Ag2CuPS4 in I-4, (100) surface, 5.5 Å film by DFT (r2SCAN) → mean NN distance 2.160 Å, film thickness (nucleus to nucleus) 6.009 Å, minimum distance between any two atoms 1.995 Å
IrCoSi in P4/nmm, silver-for-iridium substitution (Ag(Ir)), 1 in 8 by hybrid DFT (HSE06) (remark: doubtful: a missing or small moment may come from starting with too little spin, or none) → N(E) within ~0.4 eV of EF 0.508 states/eV per atom
Ag3ZnAl6 in P-3m1 by DFT (PBEsol) (remark: without LO-TO splitting) → highest phonon wavenumber at q = 0 (without LO–TO splitting) 351 cm^-1
YCoGa in P31m, aluminum-for-gallium substitution (Al(Ga)), 1 in 9 by DFT (PBEsol) (remark: doubtful: the cells may differ in a second way, such as a distortion that only some of them made, so their differences needn't come from the stated change) → ΔE_sub 0.0 eV
Nb4AuZnC2 in P-6m2 by r²SCAN-L → N(E) within ~0.4 eV of EF 0.492 states/eV per atom
Cr3Mn4 in I4/mmm by HSEsol → calculated E_gap 0.0 eV
inverse Heusler Mn2FeAl in F-43m by DFT (PBEsol) (remark: doubtful) → elastic stiffness constant C12 145.6 GPa, elastic stiffness constant C44 121.7 GPa, maximum site-projected spin moment 2.290 Bohr magnetons, isotropic Poisson ratio (VRH) 0.299, aggregate compressional wave velocity VP 6.322 km s⁻¹, S-wave velocity of the polycrystalline material 3.384 km s⁻¹
PdAu4Ag4 in I4/mmm by HSEsol → calculated E_gap 0.0 eV